First-principles data

r2SCAN predicts that Mo3PdTi4 in Pmmm has an average QTAIM atomic volume of Ti of 10.4 Å^3, an average QTAIM atomic volume of Mo of 20.8 Å^3 and an average QTAIM atomic volume of Pd of 21.1 Å^3.

r2SCAN+rVV10 gives S3Sb3Se in P-1 an average QTAIM atomic volume of Sb of 24.2 Å^3, an average QTAIM atomic volume of Se of 34.6 Å^3 and an average QTAIM atomic volume of S of 28.1 Å^3.

r2SCAN gives CuMg3Pt2 in Cmmm an average QTAIM atomic volume of Mg of 5.3 Å^3, an average QTAIM atomic volume of Pt of 28.2 Å^3 and an average QTAIM atomic volume of Cu of 20.1 Å^3.

r2SCAN+rVV10 predicts that C12H20N2OSi in P21 has an average QTAIM atomic volume of N of 14.0 Å^3, an average QTAIM atomic volume of H of 6.7 Å^3, an average QTAIM atomic volume of Si of 4.1 Å^3, an average QTAIM atomic volume of C of 9.2 Å^3 and an average QTAIM atomic volume of O of 15.4 Å^3.

r2SCAN gives AgS3Ta in Cmcm an average QTAIM atomic volume of Ag of 20.4 Å^3, an average QTAIM atomic volume of Ta of 11.7 Å^3 and an average QTAIM atomic volume of S of 20.3 Å^3.

r2SCAN+U gives F6GePu in R-3m an average QTAIM atomic volume of Pu of 16.8 Å^3, an average QTAIM atomic volume of Ge of 13.8 Å^3 and an average QTAIM atomic volume of F of 17.6 Å^3.

r2SCAN predicts that Zr5Sb3 in P63/mcm has an average QTAIM atomic volume of Zr of 18.1 Å^3 and an average QTAIM atomic volume of Sb of 30.0 Å^3.

r2SCAN predicts that HfZr5Ti2 in Immm has an average QTAIM atomic volume of Hf of 23.1 Å^3, an average QTAIM atomic volume of Zr of 22.1 Å^3 and an average QTAIM atomic volume of Ti of 20.4 Å^3.

r2SCAN gives Sc3FeAl3Si2 in P-62m an average QTAIM atomic volume of Sc of 11.3 Å^3, an average QTAIM atomic volume of Fe of 27.3 Å^3, an average QTAIM atomic volume of Al of 10.5 Å^3 and an average QTAIM atomic volume of Si of 28.6 Å^3.

r2SCAN+rVV10 gives C9H9N3O2 in P-1 an average QTAIM atomic volume of C of 9.4 Å^3, an average QTAIM atomic volume of H of 6.0 Å^3, an average QTAIM atomic volume of O of 16.4 Å^3 and an average QTAIM atomic volume of N of 10.5 Å^3.

r2SCAN predicts that CoMgNRh2 in P4/mmm has an average QTAIM atomic volume of Mg of 5.4 Å^3, an average QTAIM atomic volume of Co of 12.1 Å^3, an average QTAIM atomic volume of Rh of 18.6 Å^3 and an average QTAIM atomic volume of N of 7.5 Å^3.

r2SCAN predicts that Al3Co2Si in Fd-3m has an average QTAIM atomic volume of Co of 20.3 Å^3, an average QTAIM atomic volume of Al of 6.9 Å^3 and an average QTAIM atomic volume of Si of 13.3 Å^3.

r2SCAN+rVV10 predicts that AgCl6NaZn2 in C2/c has an average QTAIM atomic volume of Na of 9.2 Å^3, an average QTAIM atomic volume of Ag of 19.1 Å^3, an average QTAIM atomic volume of Zn of 12.7 Å^3 and an average QTAIM atomic volume of Cl of 30.4 Å^3.

r2SCAN predicts that Li4Y3AsS8 in R-3m has an average QTAIM atomic volume of Li of 3.9 Å^3, an average QTAIM atomic volume of Y of 14.0 Å^3, an average QTAIM atomic volume of As of 15.8 Å^3 and an average QTAIM atomic volume of S of 30.4 Å^3.

r2SCAN+rVV10 gives Ba2GaTe in Cmcm an average QTAIM atomic volume of Ba of 32.0 Å^3, an average QTAIM atomic volume of Ga of 42.9 Å^3 and an average QTAIM atomic volume of Te of 54.2 Å^3.

r2SCAN predicts that IrP2Zr6 in P-62m has an average QTAIM atomic volume of Zr of 16.4 Å^3, an average QTAIM atomic volume of Ir of 26.9 Å^3 and an average QTAIM atomic volume of P of 24.0 Å^3.

r2SCAN+U predicts that CdF6Pu in R-3m has an average QTAIM atomic volume of Cd of 14.5 Å^3, an average QTAIM atomic volume of Pu of 16.6 Å^3 and an average QTAIM atomic volume of F of 17.5 Å^3.

r2SCAN predicts that CuNi3P4Y2 in P-4m2 has an average QTAIM atomic volume of Y of 14.1 Å^3, an average QTAIM atomic volume of Ni of 12.0 Å^3, an average QTAIM atomic volume of Cu of 12.0 Å^3 and an average QTAIM atomic volume of P of 17.1 Å^3.

r2SCAN+rVV10 predicts that CsI3InNa in P21/m has an average QTAIM atomic volume of Cs of 41.3 Å^3, an average QTAIM atomic volume of Na of 10.6 Å^3, an average QTAIM atomic volume of In of 33.0 Å^3 and an average QTAIM atomic volume of I of 55.7 Å^3.

r2SCAN+rVV10 gives BaSr2Ga2 in Cmc21 an average QTAIM atomic volume of Ba of 39.5 Å^3, an average QTAIM atomic volume of Sr of 35.8 Å^3 and an average QTAIM atomic volume of Ga of 39.4 Å^3.

r2SCAN gives As4Be2SiSn in I-4 an average QTAIM atomic volume of Be of 2.7 Å^3, an average QTAIM atomic volume of Sn of 23.1 Å^3, an average QTAIM atomic volume of Si of 14.0 Å^3 and an average QTAIM atomic volume of As of 30.5 Å^3.

r2SCAN predicts that Li6S2Te in I4/mmm has an average QTAIM atomic volume of Li of 3.7 Å^3, an average QTAIM atomic volume of Te of 53.6 Å^3 and an average QTAIM atomic volume of S of 41.8 Å^3.

r2SCAN+rVV10 predicts that KAgHgBr4 in P21/m has an average QTAIM atomic volume of K of 22.2 Å^3, an average QTAIM atomic volume of Ag of 22.3 Å^3, an average QTAIM atomic volume of Hg of 23.2 Å^3 and an average QTAIM atomic volume of Br of 36.3 Å^3.

r2SCAN+U predicts that rutile F2Mn in P42/mnm has an average QTAIM atomic volume of Mn of 10.2 Å^3 and an average QTAIM atomic volume of F of 14.7 Å^3.

r2SCAN+rVV10 gives IrPdTe6 in R-3 an average QTAIM atomic volume of Pd of 18.4 Å^3, an average QTAIM atomic volume of Ir of 20.3 Å^3 and an average QTAIM atomic volume of Te of 27.2 Å^3.

r2SCAN gives GaSn4 in C2/m an average QTAIM atomic volume of Ga of 20.6 Å^3 and an average QTAIM atomic volume of Sn of 27.3 Å^3.

r2SCAN gives AsCa4P2 in I-42d an average QTAIM atomic volume of Ca of 14.2 Å^3, an average QTAIM atomic volume of As of 38.5 Å^3 and an average QTAIM atomic volume of P of 36.9 Å^3.

r2SCAN predicts that GeHfZr in P-62m has an average QTAIM atomic volume of Hf of 17.8 Å^3, an average QTAIM atomic volume of Zr of 17.2 Å^3 and an average QTAIM atomic volume of Ge of 24.5 Å^3.

r2SCAN predicts that CdCu2Pr2 in C2/m has an average QTAIM atomic volume of Pr of 23.0 Å^3, an average QTAIM atomic volume of Cu of 19.9 Å^3 and an average QTAIM atomic volume of Cd of 31.4 Å^3.

r2SCAN gives MgPt2Sn2 in C2/m an average QTAIM atomic volume of Mg of 8.1 Å^3, an average QTAIM atomic volume of Pt of 28.2 Å^3 and an average QTAIM atomic volume of Sn of 22.6 Å^3.

r2SCAN gives alpha-Cu2O7P2 in C2/c an average QTAIM atomic volume of Cu of 10.2 Å^3, an average QTAIM atomic volume of P of 2.8 Å^3 and an average QTAIM atomic volume of O of 13.9 Å^3.

r2SCAN+rVV10 gives Cu3PTe4 in Pmn21 an average QTAIM atomic volume of Cu of 16.5 Å^3, an average QTAIM atomic volume of P of 21.5 Å^3 and an average QTAIM atomic volume of Te of 32.5 Å^3.